Calculated properties

Q: What does AM05 give for Pt₂BaB₂C (I4/mmm, No. 139) (remark: doubtful: it includes the strain energy of another functional's geometry)?
A: The formation energy is -0.36 eV/atom.

Q: What does DFT (LDA) give for SrZrSb (I4/mmm) (remark: doubtful: it includes the strain energy of another functional's geometry)?
A: The formation energy is -0.74 eV/atom.

Task: estimate the DFT-HSE06 result for niobium tungsten molybdenum carbide (NbW₂Mo₂C₅) (P3m1, No. 156) (remark: doubtful: it includes the strain energy of another functional's geometry).
Answer: formation energy -0.19 eV/atom

Task: estimate the DFT-PBEsol result for NiSc2SiO6 (R-3).
Answer: formation energy -2.70 eV/atom

Task: estimate the DFT-r2SCAN result for the Hf-Ti-Mn compound Hf₂Ti₃Mn (R-3m, No. 166).
Answer: formation energy 0.05 eV/atom

Q: What does DFT-HSE06 give for GaBAsSb (Pmm2, No. 25) (remark: doubtful: it includes the strain energy of another functional's geometry)?
A: The formation energy is 0.10 eV/atom.

Q: What does PET-OMAD-S (machine-learned potential) give for BaPdZn2 (R-3m)?
A: The formation energy is -0.40 eV/atom.

Q: What does DFT-PBEsol give for ordered Mg₀.₅Cd₀.₅PbP₂ (I-4, No. 82)?
A: The formation energy is 0.02 eV/atom.

Q: What does r2SCAN+D4 give for ordered AsSbSe₀.₅S₀.₅Te₂ (P2/m, No. 10) (remark: doubtful: it includes the strain energy of another functional's geometry)?
A: The formation energy is -0.11 eV/atom.

Q: What does rev-vdW-DF2 give for Ca3SeC3 (P-6m2)?
A: The formation energy is -0.66 eV/atom.

Q: What does r2SCAN+SOC give for the Y-Zr-Cu-In compound YZrCu₂In₂ (P-6m2, No. 187)?
A: The formation energy is -0.39 eV/atom.

Task: estimate the DFT-r2SCAN result for barium yttrium lutetium oxide (Ba₄YLu₃O₁₀) (C2, No. 5).
Answer: formation energy -3.37 eV/atom

Task: estimate the DFT-PBEsol result for Mg₆SO₃Se₂ (P1, No. 1).
Answer: formation energy -1.84 eV/atom

Task: estimate the DFT-PBEsol result for barium strontium antimonide (BaSr₂Sb₂) (P-3m1, No. 164).
Answer: formation energy -1.04 eV/atom

Q: What does rSCAN give for lanthanum yttrium scandium antimonide (LaYSc₂Sb₂) (Imma, No. 74) (remark: doubtful: it includes the strain energy of another functional's geometry)?
A: The formation energy is -1.00 eV/atom.

Q: What does WC give for yttrium gold oxide (YAuO₂) (R-3m, No. 166)?
A: The formation energy is -2.27 eV/atom.